Relaxed structures from a DFT study of the reaction O-H* + Ta(NMe2)5 → O-Ta(NMe2)4* + HNMe2 (first ligand exchange) on Ge(100)-(2×1), with one OH and one H on each dimer, and every OH on the same side of the row

They can include metastable forms and reference structures, such as a clean host or a free molecule. Learned potentials proposed many of the starting structures, and made any amorphous part.

A slab (C8Ge56H47N4O4Ta), relaxed in r2SCAN+rVV10 with the first 32 atoms held:
120
Lattice="11.3135 0 0 0 11.3135 0 0 0 30" pbc="T T F"
H 3.678 0.85 6.012
H 9.329 0.845 6
H 4.81 1.982 6.005
H 10.466 1.981 6.005
H 0.845 3.673 6
H 6.507 3.678 6.011
H 1.98 4.81 6.005
H 7.639 4.81 6.005
H 3.673 6.502 6
H 9.335 6.507 6.012
H 4.809 7.638 6.005
H 10.467 7.639 6.005
H 0.85 9.335 6.012
H 6.502 9.33 6
H 1.982 10.467 6.005
H 7.637 10.466 6.005
Ge 2.828 0 6.94
Ge 8.485 0 6.94
Ge 0 2.828 6.94
Ge 5.657 2.828 6.94
Ge 2.828 5.657 6.94
Ge 8.485 5.657 6.94
Ge 0 8.485 6.94
Ge 5.657 8.485 6.94
Ge 1.414 1.414 8.354
Ge 7.071 1.414 8.354
Ge 4.243 4.243 8.354
Ge 9.899 4.243 8.354
Ge 1.414 7.071 8.354
Ge 7.071 7.071 8.354
Ge 4.243 9.899 8.354
Ge 9.899 9.899 8.354
Ge 11.292 0.021 9.759
Ge 8.508 2.814 9.758
Ge 2.809 2.85 9.762
Ge 0.023 5.628 9.76
Ge 5.635 5.677 9.761
Ge 2.853 8.467 9.757
Ge 8.464 8.504 9.759
Ge 5.665 11.297 9.765
Ge 4.233 1.42 11.11
Ge 7.076 4.248 11.092
Ge 9.898 7.061 11.085
Ge 1.424 9.907 11.086
Ge 9.904 1.422 11.244
Ge 4.239 7.069 11.248
Ge 7.059 9.891 11.242
Ge 1.421 4.24 11.257
Ge 0.033 8.455 12.428
Ge 2.803 0.016 12.485
Ge 5.679 2.824 12.462
Ge 8.48 5.665 12.471
Ge 8.476 0.002 12.671
Ge 0.007 2.826 12.716
Ge 2.838 5.654 12.715
Ge 5.648 8.478 12.709
Ge 9.979 9.819 13.909
Ge 7.012 1.47 14.012
Ge 4.336 4.166 14.004
Ge 9.829 4.314 14.001
Ge 7.121 6.992 14.04
Ge 1.352 7.14 14.029
Ge 4.16 9.972 13.997
Ge 1.463 1.351 14.076
Ge 9.04 7.987 15.2
Ge 0.484 10.738 15.247
Ge 5.151 0.491 15.263
Ge 3.398 2.292 15.266
Ge 7.999 3.318 15.267
Ge 6.22 5.083 15.296
Ge 10.776 6.183 15.258
Ge 2.303 9.024 15.27
H 2.466 5.035 16.496
H 5.518 0.08 16.698
H 8.39 2.955 16.71
H 11.076 5.846 16.727
H 3.495 6.467 16.705
H 2.659 8.731 16.735
O 3.061 2.836 16.894
O 8.79 8.688 16.852
O 11.217 11.024 16.929
O 5.964 5.551 17.003
H 0.706 3.47 17.122
H 10.49 10.412 17.116
C 2.816 5.771 17.218
H 5.132 5.2 17.4
H 8.305 8.085 17.426
H 11.158 1.967 17.504
H 1.955 6.361 17.562
C 0.253 2.893 17.927
H 6.45 1.575 18.136
H 6.048 3.289 18.327
H 10.734 3.479 18.341
N 3.492 5.122 18.336
C 6.004 2.313 18.817
Ta 3.118 3.17 18.827
H 4.512 6.899 18.815
N 1.229 2.596 18.969
H 4.887 11.181 19.108
N 4.641 1.957 19.152
C 3.884 6.144 19.305
H 0.257 0.868 19.657
H 6.64 2.359 19.714
H 3.01 6.661 19.724
C 4.523 0.66 19.777
H 3.48 0.44 20.018
C 0.623 1.828 20.039
H 4.453 5.705 20.123
H 11.079 2.364 20.472
H 5.107 0.602 20.708
H 1.24 4.587 20.685
H 1.345 1.64 20.834
N 3.101 3.609 20.822
H 4.962 2.83 21.401
C 2.022 4.381 21.416
C 4.125 3.385 21.819
H 2.39 5.34 21.807
H 4.51 4.336 22.218
H 1.57 3.844 22.263
H 3.729 2.825 22.68

A slab (C8Ge56H47N4O4Ta), relaxed in r2SCAN+rVV10 with the first 32 atoms held:
120
Lattice="11.3135 0 0 0 11.3135 0 0 0 30" pbc="T T F"
H 3.678 0.85 6.012
H 9.329 0.845 6
H 4.81 1.982 6.005
H 10.466 1.981 6.005
H 0.845 3.673 6
H 6.507 3.678 6.011
H 1.98 4.81 6.005
H 7.639 4.81 6.005
H 3.673 6.502 6
H 9.335 6.507 6.012
H 4.809 7.638 6.005
H 10.467 7.639 6.005
H 0.85 9.335 6.012
H 6.502 9.33 6
H 1.982 10.467 6.005
H 7.637 10.466 6.005
Ge 2.828 0 6.94
Ge 8.485 0 6.94
Ge 0 2.828 6.94
Ge 5.657 2.828 6.94
Ge 2.828 5.657 6.94
Ge 8.485 5.657 6.94
Ge 0 8.485 6.94
Ge 5.657 8.485 6.94
Ge 1.414 1.414 8.354
Ge 7.071 1.414 8.354
Ge 4.243 4.243 8.354
Ge 9.899 4.243 8.354
Ge 1.414 7.071 8.354
Ge 7.071 7.071 8.354
Ge 4.243 9.899 8.354
Ge 9.899 9.899 8.354
Ge 11.287 0.023 9.758
Ge 8.501 2.807 9.762
Ge 2.806 2.851 9.759
Ge 0.014 5.647 9.764
Ge 5.641 5.674 9.76
Ge 2.849 8.46 9.757
Ge 8.465 8.506 9.765
Ge 5.686 11.291 9.758
Ge 4.251 1.415 11.079
Ge 7.069 4.239 11.102
Ge 9.894 7.077 11.111
Ge 1.403 9.891 11.078
Ge 1.409 4.248 11.243
Ge 4.253 7.072 11.243
Ge 9.886 1.407 11.252
Ge 7.081 9.904 11.258
Ge 2.847 11.288 12.417
Ge 5.655 2.817 12.469
Ge 8.49 5.642 12.477
Ge 11.307 8.504 12.479
Ge 11.298 2.832 12.686
Ge 2.834 5.661 12.689
Ge 5.669 8.483 12.703
Ge 8.488 11.311 12.74
Ge 1.488 1.327 13.919
Ge 6.991 1.489 14.036
Ge 4.305 4.176 14.004
Ge 9.827 4.298 14.035
Ge 7.154 7.003 14.018
Ge 1.359 7.149 13.985
Ge 4.172 9.963 13.992
Ge 9.979 9.837 14.075
Ge 3.322 2.272 15.2
Ge 5.108 0.514 15.258
Ge 7.951 3.351 15.302
Ge 6.163 5.136 15.264
Ge 10.856 6.149 15.259
Ge 9.059 7.897 15.285
Ge 2.324 8.995 15.259
Ge 0.59 10.807 15.257
H 8.736 10.546 16.621
H 5.39 0.14 16.722
H 8.313 2.958 16.742
H 11.282 5.81 16.695
H 2.682 8.633 16.708
O 2.634 2.565 16.848
O 0.268 0.046 16.938
O 5.505 5.526 16.891
O 8.582 8.21 16.95
H 7.566 0.495 17.052
H 0.87 0.773 17.152
H 3.214 3.116 17.385
H 5.989 6.232 17.355
C 8.333 11.129 17.447
H 9.517 5.006 17.748
H 9.147 0.444 17.837
H 7.82 5.5 17.846
H 5.403 9.083 17.814
H 4.373 7.667 18.112
C 8.723 5.334 18.434
N 7.782 10.264 18.467
C 5.108 8.346 18.561
Ta 8.135 8.28 18.821
H 6.258 0.28 19.041
N 6.272 7.592 19.026
H 8.519 4.487 19.107
H 11.119 5.896 19.21
N 9.106 6.518 19.177
H 4.616 8.87 19.391
H 5.117 5.901 19.527
C 7.124 11.074 19.477
H 7.791 0.535 19.885
C 10.335 6.255 19.893
H 9.897 10.589 19.903
C 5.871 6.56 19.976
H 6.728 5.954 20.266
H 6.769 10.459 20.306
H 10.698 7.158 20.38
N 8.893 8.877 20.59
H 10.198 5.473 20.656
C 9.762 10.013 20.818
H 5.432 7.004 20.879
H 10.755 9.684 21.159
H 8.097 7.239 21.649
H 9.359 10.676 21.597
C 8.695 8.134 21.82
H 9.648 7.82 22.271
H 8.178 8.757 22.564
